Calculated properties

formula  space group  functional  E$_{form}$ [eV per atom]
ZrSiO  #129  r2SCAN  -1.9
MgPdHg  P-3m1  r2SCAN  -0.4